When a (100)-oriented surface of La4Sn2O in I4/mmm (7.2 Å film) is calculated with PBEsol, the work function is 2.87 eV.

We ran HSE06 on a neutral Mg antisite on the Ru site in MgRu2Ge2 in P4/mbm (30-atom cell) and found that its average DOS within approximately ±0.4 eV of the Fermi level is 0.236 states/eV per atom.

We ran PBEsol on K on the Sr site (10-fold site) in SRO (SrRuO3) in C2221 (1 in 8) and found that its average DOS within approximately ±0.4 eV of the Fermi level is 0.587 states/eV per atom.

We ran r²SCAN on Mg on the Co site in Co2ZrSi2 in I4/mmm (1 in 10) and found that its unit cell dimension a is 3.749 Å, its c-axis lattice parameter is 9.711 Å, its mean dopant-site bond length (CN = 4) is 2.399 Å and its volumetric strain based on volume per atom is 2.775 %.

We ran HSE06 on a (100)-oriented surface of BaAgSeF in P4/nmm (4.3 Å film) and found that its γ_surf is 0.50 J m⁻².

We ran TM on a slab model of the (11-20) surface of LaAgPb (about 7 Å thick) and found that its work function is 3.78 eV.

We ran PBEsol on a (010)-oriented surface of Sr4Ag in Fdd2 (11.3 Å film) and found that its work function is 2.55 eV.

We ran r²SCAN on a (0001)-oriented surface of Fr3As in P63/mmc (17.0 Å film) and found that its mean nearest-neighbour (NN) spacing is 3.805 Å, its vertical distance between the film's topmost and bottommost nuclei is 15.61 Å and its min. internuclear distance is 3.748 Å.